Calculated properties

PBEsol run on tetragonal Sr2As (I4/mmm, no. 139), V_Sr^{×} center (9-fold site), 30 atoms per supercell (remark: doubtful: the moment doesn't fit the electron count, so bands are partly filled on this k-mesh) finished: net spin magnetisation per cell = 0.518 μ_B, max. atomic spin moment m_s = 0.017 μ_B
revTPSS run on AgInTeS (I212121) (remark: doubtful: it includes the strain energy of another functional's geometry) finished: energy relative to the composition-weighted average of AgInTe2 and AgInS2 in their I-42d forms = 24.60 meV per atom
HSE06 run on NiCu5Al2 (P4/mmm), neutral Ni-on-Cu antisite (next to 4 Al and 8 Cu), 32-atom cell, from the pure elements (remark: doubtful: it includes the strain energy of another functional's geometry) finished: energy of formation = -0.34 eV
r2SCAN run on tetragonal YCu6Ge2 (P4/mmm, no. 123), Pb_Ge center, site fraction 1/8 finished: lattice constant a = 4.055 Å, lattice constant c = 8.098 Å, average nearest-neighbor distance at the 5-coordinate dopant site = 2.592 Å, change in cell volume per atom = 2.530 %
MS1 run on Ge2SeTe (Pmc21) (remark: doubtful: it includes the strain energy of another functional's geometry) finished: heat of formation = -0.05 eV/atom
r2SCAN+rVV10 run on tetragonal Co3Pt (I4/mmm, no. 139) finished: electronic density of states near the Fermi level (within about 0.4 eV) = 0.870 states/eV per atom, spin polarisation near the Fermi level = -73.61 %, max. atomic spin moment m_s = 2.075 μ_B
HSE06 run on Zr2TiTe6, neutral Te vacancy (next to 2 Ti and 1 Zr) in a sheet, 27-atom cell, from the pure elements (remark: doubtful: it includes the strain energy of another functional's geometry) finished: energy of formation = 2.19 eV
r2SCAN+SOC run on orthorhombic Ti2Ir3Pt3 (Pmmm, no. 47), V_Ti^{×} center, 32 atoms per supercell finished: electronic density of states near the Fermi level (within about 0.4 eV) = 0.535 states/eV per atom
LDA run on tetragonal PtPd4Cu4 (I4/mmm, no. 139) finished: electronic density of states near the Fermi level (within about 0.2 eV) = 0.791 states/eV per atom
PBEsol run on orthorhombic CaNiIn2(001) surface (Cmcm, no. 63), slab thickness = 15.0 Å finished: electronic density of states near the Fermi level (within about 0.2 eV) = 0.615 states/eV per atom
BLYP run on orthorhombic Cd2Zn3S2Se3 (Imm2, no. 44) finished: computed largest E_g near the Fermi energy = 1.073 eV, computed gap between the highest occupied and lowest unoccupied levels = 1.073 eV
PBEsol run on triclinic Mn2RhSe4 (P1, no. 1), H_i^{×} center, 35 atoms per supercell finished: electronic density of states near the Fermi level (within about 0.4 eV) = 0.612 states/eV per atom, spin polarisation near the Fermi level = 12.91 %, max. atomic spin moment m_s = 3.179 μ_B
PBEsol+SOC run on orthorhombic MnIr5(010) surface (Cmmm, no. 65), slab thickness = 11.4 Å finished: magnetic moment = 0.31 μB per atom
PBEsol run on Nb2WCo9 (P4/mmm), neutral W vacancy, 48-atom cell, from the pure elements finished: energy of formation = 3.60 eV
PBEsol run on rhombohedral Pb2CdSnSe4 (R-3m, no. 166), V_Pb^{×} center, relative to the pure elements, supercell of 32 atoms finished: energy of formation = 1.54 eV
r2SCAN run on trigonal PdNi5(10-10) surface (P-3m1, no. 164), slab thickness = 6.6 Å finished: magnetic moment = 0.70 μB per atom
SevenNet-0 (machine-learned potential) run on orthorhombic Pt3Au(110) surface (Pmmm, no. 47), slab thickness = 4.6 Å finished: surface energy per unit area = 1.30 J/m^2
HISS run on trigonal Nb4V2C3(10-10) surface (P31m, no. 157), slab thickness = 9.1 Å (remark: doubtful: it includes the strain energy of another functional's geometry) finished: surface energy per unit area = 3.36 J/m^2
PBEsol run on hexagonal TiMoSi(10-10) surface (P-62m, no. 189), slab thickness = 5.9 Å finished: electronic density of states near the Fermi level (within about 0.2 eV) = 0.994 states/eV per atom
HSE12s run on hexagonal CdBr2 (P6_3mc, no. 186), 2D sheet, 1-layer slab finished: ionisation energy = 8.23 eV
r2SCAN run on monoclinic HfNb2C2 (C2/m, no. 12), Y_Hf center, site fraction 1/7 finished: lattice constant a = 5.445 Å, b lattice parameter = 9.937 Å, lattice constant c = 3.248 Å, average nearest-neighbor distance at the 4-coordinate dopant site = 2.395 Å, change in cell volume per atom = 1.452 %
PBEsol run on PuMn2Si2 (I4/mmm), (100) surface, 7.6 Å film finished: magnetic moment = 1.84 μB per atom
optB86b-vdW run on orthorhombic Ba2Au5Ag5 (Pmmm, no. 47), V_Ba^{×} center (next to 12 Ag and 6 Au), 24 atoms per supercell finished: electronic density of states near the Fermi level (within about 0.4 eV) = 0.323 states/eV per atom
PBEsol run on tetragonal Rh5Cu(101) surface (P4/mmm, no. 123), slab thickness = 7.8 Å finished: work function φ = 4.75 eV